DFT results

## atomic O adsorbed on stepped Rh(211), 1.4 O atoms per nm², energetically preferred site
rev-vdW-DF2 results
signed vertical distance of O above the clean slab's top atoms: 1.33 Å
nearest-neighbor O–Rh distance: 1.88 Å
Bader charge on O: -0.69 e